compound & space group & system & theory & remark & result \\
\hline
wurtzite beryllia & P6$_{3}$mc & oxygen-site fluorine neighboring beryllium-site boron ($\mathrm{F_{O}}$–$\mathrm{B_{Be}}$), charge +1, Cs symmetry, atom: the defect's B, with 3 O as neighbours & RPBE at r2SCAN's lattice & - & largest wavenumber from the one-atom partial Hessian (rest of the lattice frozen) 783 cm⁻¹ \\
(101) surface of α-cristobalite SiO$_{2}$ with 4.9 Q³ silanols/nm² & - & band of the skeletal bend at C bonded to O and Ru (mixed with the skeletal bend at Ru bonded to seven C and O; the 3rd highest in wavenumber of 3 such; one mode per cell) at the reacting site before the step O-Ru(C5H5)(CO)2* + H2O → O-Ru(OH)(CO)2* + CpH (earlier: RuCpEt(CO)2 binds at O-H and loses Et as C2H6), supercell cross-section 1.6 nm² & PBEsol & such values missed their lab check in r2SCAN+rVV10 & harmonic vibrational frequency 447 cm⁻¹ \\
4H-carborundum & - & silicon-site germanium neighboring silicon-site germanium ($\mathrm{Ge_{Si}}$–$\mathrm{Ge_{Si}}$), 4H, q = 0, Si site (4 × C at 1.89–1.90 Å) & r²SCAN & - & net atomic charge from Bader analysis for one C atom 1.2 Å from the center of the defect -2.17 e; C Bader charge averaged over 4 atoms located 2.5 Å from the center of the defect -2.47 e; net atomic charge from Bader analysis for one Si atom 2.7 Å from the center of the defect 2.78 e; C Bader charge averaged over 2 atoms located 3.3 Å from the center of the defect -2.48 e; Si Bader charge averaged over 5 atoms located 4.1 Å from the center of the defect 2.77 e; Si Bader charge averaged over 2 atoms located 4.6 Å from the center of the defect 2.78 e \\
gaseous Mo(CO)2(N2) & - & name: dicarbonyl(dinitrogen)molybdenum & binary-encounter-Bethe (BEB) theory on G0W0 levels//ωB97X-D3(BJ) & not checked against measurements & 8 eV total electron ionisation (EI) cross-section 0.171 Å²; 10 eV total electron ionisation (EI) cross-section 1.31 Å²; 12 eV total electron ionisation (EI) cross-section 2.35 Å²; 15 eV total electron ionisation (EI) cross-section 3.78 Å²; 20 eV total electron ionisation (EI) cross-section 7.04 Å²; 30 eV total electron ionisation (EI) cross-section 11.7 Å² \\
wurtzite ZnO with Sc on 8.33% of the cation sites and compensating vacancies on 4.17% of the cation sites & - & stress-free, one quasi-random Zn42Sc4O48 cell & HSE06 on r2SCAN+rVV10 geometries & this method missed its lab check & calculated band-gap energy (counting any defect levels) 2.87 eV \\
initially bare Rh(100), after adsorbing 3.5 H per nm² & - & 1.15 nm² cell & rev-vdW-DF2//r2SCAN+rVV10 & r2SCAN+rVV10 missed its lab check on level shifts & electron work function 5.50 eV; ΔWF vs. unmodified surface 0.12 eV \\
bare Pd(111) slab & - & C atom (bonded to H and 2 C, and to Pd of the surface; one of 5 alike) of intact adsorbed aniline, surface concentration Γ = 0.95 nm⁻² & r2SCAN+rVV10 & - & C–H bond length 1.09 Å; C-C bond length (min) 1.43 Å; largest bonded C–C distance 1.45 Å; length of the C-Pd bond to the substrate 2.18 Å; z − z(top heavy atom of the adsorbate-free surface) 2.1 Å \\
nickel monoaluminide (NiAl) & Pm-3m & nickel-site niobium ($\mathrm{Nb_{Ni}}$) & r²SCAN & not checked against measurements & solution energy of Nb relative to bulk Nb and bulk Ni 2.70 eV \\